Crystal & System & Method & Remark & Result \\
\hline
bare α-Al2O3(1-102) & etch step *Al + *OH + HF(g) → *Al-F + H2O(g) (HF turning OH into H2O; once the site has reacted with 1 HF), 1.22 nm² cell & rev-vdW-DF2//r²SCAN+rVV10 & not checked against measurements; a better way to the gas may need less & energy required to desorb the volatile reaction product 2.22 eV \\
IrH(CO)$_{4}$* dissociation to Ir(CO)$_{4}$* + H* on O/Ir(111) with 7.8 O atoms/nm² & 1.03 nm² cell & harmonic transition-state theory on optB88-vdW//rev-vdW-DF2 & the same calculation in rev-vdW-DF2 missed its lab check on clean surfaces' barriers; the layer rearranges into a higher form than its reference, and a lower one may exist; may be too fast, as any rise to the separated fragments isn't counted & log10 γ (reaction probability per gas-phase collision with the surface, no blocking by the layer, 300 °C) 0.0 \\